Q: What does r²SCAN give for Rb3KMg2H8 [P-3m1]?
A: The Mg–H nearest-neighbor distance is 1.80 Å, the K–H nearest-neighbor distance is 2.57 Å and the Rb–H nearest-neighbor distance is 2.65 Å.

Q: What does r²SCAN give for CsRb2GdF6 [C2/m]?
A: The energy above the ground-state hull is 38 meV/atom, the E_coh per atom is 4.64 eV per atom and the density is 4.17 g/cm3.

Task: estimate the HSE result for HgNiPuO6 [C2/c].
Answer: calculated direct band gap 2.30 eV

Q: What does r²SCAN give for Zr3Co2RhGa3 [P-62m]?
A: The Ga 4s PDOS per atom integrated over occupied states is 1.1, the DOS-weighted average of E − EF over occupied Ga 4s states is -6.97 eV, the Ga 4p PDOS per atom integrated over occupied states is 2.3 and the DOS-weighted average of E − EF over occupied Ga 4p states is -2.83 eV.